Computed values

At the DFT (PBE) level, rhombohedral RuAu$_4$ (No. 166) shows a unit-cell parameter a of 2.873 Å, a lattice constant c of 35.96 Å, a volumetric mass density of 17.23 g/cc, an average nearest-neighbor distance ⟨d$_{NN}$⟩ of 2.839 Å, a shortest Au nearest-neighbour distance of 2.816 Å and a longest Au–neighbour distance in the first coordination sphere of 3.000 Å. At the DFT (PBEsol) level, trigonal Mg$_2$STe (No. 156) (biaxially strained by -2% in the (0001) plane) shows a unit-cell parameter a of 4.207 Å, a lattice constant c of 14.08 Å, a volumetric mass density of 3.205 g/cc, an average nearest-neighbor distance ⟨d$_{NN}$⟩ of 2.545 Å, a shortest Te nearest-neighbour distance of 2.698 Å and a longest Te–neighbour distance in the first coordination sphere of 2.790 Å.